{"compound": "MgMn2Ga4", "space_group": "P4/mbm", "method": "r²SCAN", "atomic volume [Å³ per atom]": 16.1}
{"compound": "TlAuS", "space_group": "Pnma", "method": "r2SCAN+rVV10", "K0 [GPa]": 44}
{"compound": "Rb2LiAlF6", "space_group": "Fm-3m", "system": "temperature: 1200", "method": "PET-MAD, by heating in classical dynamics", "Ts (first symmetry-changing transition of the MD-averaged structure, universal ML potential) [K]": 112}
{"compound": "Mg2NCl", "space_group": "I-42d", "method": "HSE", "calculated energy gap [eV]": 3.16}
{"compound": "AlSbTe", "space_group": "R3", "method": "DD-r2SCANH with spin-orbit coupling", "bandgap difference (lowest direct − fundamental, DD-r2SCANH) [eV]": 0.34}
{"compound": "Si2O3ClF", "space_group": "Pmn21", "method": "r2SCAN+rVV10", "work function difference ΔΦ between the two faces of a free-standing layer [eV]": 0.00}
{"compound": "Na2LiAlF6", "space_group": "Fm-3m", "method": "GW (G₀W₀@r2SCAN)", "calculated energy gap [eV]": 12.24}
{"compound": "Mg2ZnN2", "space_group": "R-3m", "method": "HSE", "atomic volume [Å³ per atom]": 13.8}